At the HSE06 level, Hg8Cd7PdO16 (P21/c) (no spin) shows a ΔH$_{f}$ of -0.63 eV/atom.
According to r2SCAN, LiZn6Mo16TcO56 (P1) has a ΔH$_{f}$ of -1.96 eV/atom.
At the r2SCAN level, tetragonal AuTi (No. 123) shows a ΔH$_{f}$ of -0.43 eV/atom.
At the r2SCAN level, rhombohedral Ge$_{2}$Li$_{12}$S$_{5}$ (No. 166) shows a ΔH$_{f}$ of -1.24 eV/atom.
At the r2SCAN level, rhombohedral Hg$_{2}$InNbO$_{6}$ (No. 148) shows a ΔH$_{f}$ of -1.59 eV/atom.
At the r²SCAN+rVV10 level, Cs3Ga7Si6Sb4 (F-43m) shows a ΔH$_{f}$ of -0.19 eV/atom.
According to r2SCAN, Y2PtGe (Amm2) has a ΔH$_{f}$ of -1.18 eV/atom.
At the r2SCAN level, LuF3 (P-3c1) shows a ΔH$_{f}$ of -4.35 eV/atom. In experiments on LuF3 (orthorhombic, Pnma), the formation enthalpy is -1681.1 kJ/mol (298 K).
According to r²SCAN+rVV10, triclinic F$_{54}$S$_{3}$Sb$_{20}$ (No. 1) has a ΔH$_{f}$ of -2.35 eV/atom.
At the HSEsol level, triclinic Al$_{7}$Cu$_{16}$Ga$_{8}$LaTe$_{32}$ (No. 1) (no spin) shows a ΔH$_{f}$ of -0.47 eV/atom.
At the r²SCAN+rVV10 level, InGa3(BO3)4 (C2/c) shows a ΔH$_{f}$ of -2.36 eV/atom.
According to PBEsol, triclinic BaHgPd$_{2}$Pt$_{6}$Si$_{8}$ (No. 1) has a ΔH$_{f}$ of -0.70 eV/atom.
According to r²SCAN+rVV10, B4As3P (P63mc) has a ΔH$_{f}$ of -0.19 eV/atom.
At the r2SCAN level, cubic Cd$_{3}$Ni$_{2}$Zr (No. 227) shows a ΔH$_{f}$ of -0.17 eV/atom.
According to r2SCAN, Ba4Nb12O19 (I4/mmm) has a ΔH$_{f}$ of -2.65 eV/atom.
According to r2SCAN, tetragonal As$_{4}$V$_{5}$ (No. 87) has a ΔH$_{f}$ of -0.60 eV/atom.
At the HSEsol level, Bi12In19IrO48 (R-3) shows a ΔH$_{f}$ of -1.38 eV/atom.
According to r2SCAN, Lu12V8C19 (R-3m) has a ΔH$_{f}$ of -0.56 eV/atom.
At the PBEsol level, LiTaGa2 (P4/mmm) shows a ΔH$_{f}$ of -0.21 eV/atom.
According to r2SCAN, tetragonal Si$_{5}$Tc$_{3}$U$_{2}$ (No. 128) has a ΔH$_{f}$ of -0.60 eV/atom.
At the r²SCAN+U level, triclinic LaNiO$_{4}$ (No. 2) shows a ΔH$_{f}$ of -1.90 eV/atom.
At the r²SCAN+rVV10 level, Ge4Se3S (R3m) shows a ΔH$_{f}$ of -0.19 eV/atom.
At the r²SCAN+D4 level, monoclinic Bi$_{2}$HgO$_{4}$ (No. 12) shows a ΔH$_{f}$ of -1.05 eV/atom.
At the r²SCAN+rVV10 level, orthorhombic ClORb$_{3}$ (No. 62) (no spin) shows a ΔH$_{f}$ of -1.60 eV/atom.